Calculated properties

Formula  Space group  Case  experiment  Theory  Remark  Result
wurtzite aluminium phosphide  -  (11-20) surface, 9.7 Å film  bulk AlP (F-43m): smallest direct gap = 3.6 eV (298 K)  revTPSS  -  theoretical min. direct gap 2.015 eV
Ga$_4$Al$_3$Sb$_7$  R3m  neutral Ga-on-Sb antisite (site 7 of 7), 42-atom cell, from the pure elements  -  DFT-PBEsol  doubtful: it relaxed to a cell whose proportions differ from the given one's by over 8%  formation energy E$_f$ 1.6 eV
NbWSe$_3$Te  P3m1  substitutional vanadium on the Nb site, 1 in 4  -  PBE+D3(BJ)  -  substitutional energy 0.3 eV
Pt5PdSi3  C2  (100) surface, 6.1 Å film  -  DFT-PBE  -  surface energy per unit area 1.3 J/m^2
wurtzite AlN  P63mc  (11-20) surface, 6.3 Å film  AlN (wurtzite, P63mc): electron affinity = 1.9 eV (298 K)  r²SCAN+D4  -  electron affinity (EA) 2.6 eV
ordered AgCl$_{0.6}$Br$_{0.4}$  Immm  -  -  HSE06@PBE  -  theoretical energy band gap 2.1 eV
Cs2SnI3Cl3  Fmm2  -  -  rSCAN  doubtful: it includes the strain energy of another functional's geometry  enthalpy of mixing ΔH$_{mix}$ from the Fm-3m end members Cs$_2$SnI$_6$ and Cs$_2$SnCl$_6$ 25.65 meV per atom
MgZnHfSnO$_6$  R3  -  -  SevenNet-0 (machine-learned potential)  -  cell volume per atom 12 Å³/atom
Na$_4$PBr  R-3m  substitutional S on the Br site, 1 in 4  -  DFT-PBEsol  doubtful: the moment doesn't fit the electron count, so bands are partly filled on this k-mesh  theoretical HOMO-LUMO gap 0.000 eV
Hf$_3$MoN$_2$  Amm2  -  -  DFT-PBE  -  length of lattice vector a 3.221 Å; b 7.516 Å; lattice parameter c 7.242 Å; D$_{calc}$ 12.49 g cm⁻³; mean nearest-neighbor separation 2.151 Å; average nearest-neighbor distance around Mo (CN = 3) 2.145 Å
trigonal Te  P3121  neutral Te interstitial, 27-atom cell  -  PBE+D3(BJ)  -  displacement d$_{max}$ of the most displaced host atom 0.976 Å
FeCo$_2$Ni$_2$  C2/m  -  -  RPBE  doubtful: it includes the strain energy of another functional's geometry  E$_f$ 0.0 eV per atom